Calculated properties

The (11-20) surface plane of CdSiCTe (R3m, no. 160) (thickness t = 7.8 Å) was studied in LDA, where its electron affinity χ equals 4.67 eV.